First-principles data

With HSE06 ΔSCF on r²SCAN+rVV10 geometries, we obtain for a surface O atom (bonded to H, Ga and In; donating an H bond to O; 0.3 Å below the adsorbate-free surface's top heavy atom) beside reacted HBr (split into Br (on Zn) and H (on O)) on bare a-InGaZnO4 surface (θ = 0.86 nm⁻²) (remark: its lab check passed, but had no case like this; one small patch, and a learned potential made the glass; other products may be lower) an O 1s binding energy (referenced to the vacuum level of the adsorbate-free surface, calibrated to one measured line) of 538.38 eV and a ΔBE(O 1s) vs. the substrate peak of 2.34 eV. Calculations on an O atom (in C3H6O2; bonded to C, and to Si of the surface) of reacted EtCOOH (turned into C4H9O2 (with CH3 from the slab, on Si)) on amorphous SiO2 with 4.1 Si-CH3 per nm² (coverage 0.69 per nm²) with PBEsol ΔSCF on r²SCAN+rVV10 geometries (remark: its lab check passed, but had no case like this; one small patch, and a learned potential made the glass; other products may be lower) yield an O 1s binding energy (referenced to the vacuum level of the adsorbate-free surface, calibrated to one measured line) of 537.05 eV and a ΔBE(O 1s) vs. the substrate peak of -0.25 eV.